First-principles data

| Formula | Space group | Theory | Distance from the electrons' edge to the other spin's [eV] | Electrons' distance to the next band at their edge [eV] | Holes' least distance to the next band, among the states near their edge [eV] | Hole mass in the lightest direction [mₑ] | Hole mass in the heaviest direction [mₑ] | Distance from the holes' edge to the other spin's [eV] |
|---|---|---|---|---|---|---|---|---|
| beryllium silicon nitride (BeSiN2) | Pca21 | a calculation of effective masses (r2SCAN on HSE06's structure, without spin-orbit coupling) | 0.00 | 0.78 | 0.00 | 1.27 | 2.51 | 0.00 |